CsGdTe4 [P4/nbm], (100) surface, 13.5 Å film / HISS / electron affinity (EA): 3.3 eV
Mg$_{2}$Cd$_{3}$S$_{4}$Se(100) surface [Imm2, No. 44], film thickness 8.2 Å / hybrid DFT (HSE06) / theoretical energy gap: 3.1 eV
TiTa$_{2}$AlC$_{2}$ [P6$_{3}$/mmc, No. 194], Sn on the Al site ($\mathrm{Sn_{Al}}$), sublattice concentration 1/8 / DFT (r2SCAN) / unit-cell parameter a: 3.086 Å / unit-cell parameter c: 18.91 Å / average distance from the impurity site to the 12 nearest atoms: 2.991 Å / ΔV/V (per-atom volumes): 0.656 %
Pt$_{2}$NiAl$_{3}$ [P-4m2, No. 115], Fe on the Al site ($\mathrm{Fe_{Al}}$) (site 1 of 3), sublattice concentration 1/12 / DFT (PBEsol) / density of states within about 0.4 eV of the Fermi energy: 0.566 states/eV per atom / spin polarization around the Fermi energy: -10.31 % / net spin magnetisation per cell: 3.524 μB / maximum spin magnetic moment on a single atom: 3.050 μB
ordered MgSe$_{0.75}$S$_{0.25}$ [R3m, No. 160] / PET-MAD-S 1.6 (machine-learned potential) / Voigt–Reuss–Hill shear modulus: 7.42 GPa / VRH Young's modulus: 20.83 GPa / formation energy referenced to the I-43m phases of MgSe and MgS: 0.437 meV per atom / Poisson's ratio (Hill): 0.404 / longitudinal wave velocity of the polycrystalline aggregate: 4.407 km s⁻¹ / isotropic aggregate V$_{S}$: 1.766 km s⁻¹
Ni$_{2}$Ge$_{3}$O$_{8}$ [C2/m, No. 12] / vdW-DF2 / maximum spin magnetic moment on a single atom: 1.618 μB
Cd$_{3}$HgZn$_{2}$Te$_{6}$ [Pm, No. 6], neutral Te monovacancy ($\mathrm{V_{Te}}$) (next to 2 Cd, 1 Hg and 1 Zn), supercell size: 24 atoms / hybrid DFT (HSE06) / theoretical widest gap in the density of states around E$_{F}$: 1.410 eV / theoretical energy separation between the highest filled and lowest empty states: 1.410 eV
Hf$_{2}$Si [I4/mcm, No. 140], Cr on the Hf site ($\mathrm{Cr_{Hf}}$), sublattice concentration 1/16 / DFT (r2SCAN) / unit-cell parameter a: 6.477 Å / unit-cell parameter c: 5.159 Å / average distance from the impurity site to the 15 nearest atoms: 3.104 Å / ΔV/V (per-atom volumes): -2.325 %
Ru$_{3}$RhPt$_{2}$ [P3m1, No. 156] / DFT (r2SCAN) / unit-cell parameter a: 2.718 Å / unit-cell parameter c: 13.30 Å
Li$_{3}$TbBi$_{2}$(10-10) surface [P-3m1, No. 164], film thickness 8.0 Å / DFT (PBEsol) / density of states within about 0.2 eV of the Fermi energy: 1.256 states/eV per atom / spin polarization around the Fermi energy: -88.98 % / maximum spin magnetic moment on a single atom: 5.797 μB
V$_{2}$Pt(101) surface [I4/mmm, No. 139], film thickness 12.9 Å / hybrid DFT (HSE06) / density of states within about 0.2 eV of the Fermi energy: 0.570 states/eV per atom
ZrTaO4 [P-1], Ti substituting for Zr, 1 in 6 / DFT (r2SCAN) / unit-cell parameter a: 4.806 Å / unit-cell edge length b: 5.760 Å / unit-cell parameter c: 5.768 Å / average distance from the impurity site to the 6 nearest atoms: 2.107 Å / ΔV/V (per-atom volumes): -1.417 %
AgCu$_{19}$ [P-1, No. 2] / BLYP / density of states within about 0.4 eV of the Fermi energy: 0.276 states/eV per atom
YScZn$_{6}$ [P4/mmm, No. 123], neutral Y on the Sc site ($\mathrm{Y_{Sc}}$), supercell size: 32 atoms / DFT (r2SCAN) / average nearest-neighbor outward relaxation at the defect site: 0.094 Å / largest host-atom relaxation distance: 0.094 Å
SnZrO$_{3}$ [R-3, No. 148], freestanding sheet, layer count 1 / DFT (r2SCAN) / VBM depth below vacuum: 5.9 eV
TiSn2TaS8 [P2/m], sheet, 1 layer / r²SCAN+D3(BJ) / cleaving energy: 0.3 J/m2
LaPbSbO$_{6}$ [P312, No. 149] / HISS (remark: doubtful) / harmonic mean of the directional hole effective masses: 2.130 m_0
AgSbTe [C2/m, No. 12] / PBEsol+D3(BJ) / density of states within about 0.4 eV of the Fermi energy: 0.295 states/eV per atom
FeCoNi$_{3}$(110) surface [I4mm, No. 107], film thickness 3.5 Å / PBEsol+DMFT / theoretical energy gap: 0.0 eV
Sr$_{3}$CoC$_{3}$PN$_{2}$ [Pm, No. 6] / r²SCAN50 (remark: doubtful: the cell and its end members may not have kept one structure) / formation energy referenced to the P63/m phases of Sr$_{3}$CoC$_{3}$N$_{3}$ and Sr$_{3}$CoC$_{3}$P$_{3}$: 9.706 meV per atom
LaCr$_{2}$P$_{2}$ [I4/mmm, No. 139] / rMS-RPBEl / density of states within about 0.2 eV of the Fermi energy: 0.834 states/eV per atom / spin polarization around the Fermi energy: 36.58 % / maximum spin magnetic moment on a single atom: 1.245 μB
CaRhP [I4$_{1}$md, No. 109] / DFT (PBEsol) (remark: without LO-TO splitting) / highest-frequency Γ mode without LO–TO splitting: 374 1/cm
LaAu$_{6}$Si$_{2}$ [P4/mmm, No. 123] / DFT (r2SCAN) / unit-cell parameter a: 4.443 Å / unit-cell parameter c: 8.548 Å
CrCl$_{3}$, freestanding sheet / PBEsol+DMFT / maximum PM-phase persistent d-shell moment: 3.030 μB / largest instantaneous d-shell magnetic moment: 3.197 μB